| Compound | Symmetry | Functional | Real permittivity ε′ at 633 nm | Imaginary part of the dielectric function at 633 nm |
|---|---|---|---|---|
| Nb2V3Ru | R-3m | r2SCAN | 4.0 | 42 |